HSE06 + SOC run on trigonal Pb2Bi2Se5 [P-3m1, no. 164], holes finished: Seebeck coefficient S at T = 600 K and doping concentration 1e+18 cm⁻³ = 226 μV K⁻¹, Seebeck coefficient S at T = 600 K and doping concentration 1e+19 cm⁻³ = 399 μV K⁻¹, Seebeck coefficient S at T = 600 K and doping concentration 1e+20 cm⁻³ = 246 μV K⁻¹, Seebeck coefficient S at T = 600 K and doping concentration 1e+21 cm⁻³ = 93 μV K⁻¹
HSE06 + SOC run on triclinic Ge7Si25 [P1, no. 1], negative charge carriers (e⁻) finished: Seebeck coefficient S at T = 600 K and doping concentration 1e+18 cm⁻³ = -588 μV K⁻¹, Seebeck coefficient S at T = 600 K and doping concentration 1e+19 cm⁻³ = -390 μV K⁻¹, Seebeck coefficient S at T = 600 K and doping concentration 1e+20 cm⁻³ = -202 μV K⁻¹, Seebeck coefficient S at T = 600 K and doping concentration 1e+21 cm⁻³ = -68 μV K⁻¹